First-principles data

1. diffusion of sulfur along the Σ3 (111)[1$\bar{1}$0] symmetrical tilt grain boundary in face-centered cubic copper: DFT (r2SCAN) (remark: this method missed its lab check) energy of S in the substitutional position above its ground-state configuration there 0.00 eV, relative stability of the S_Cu–V_Cu pair (energy above the most stable S state there) 0.72 eV, ΔE$_{int}$ for S (interstitial or interstitialcy, relative to the most stable S state there) 1.88 eV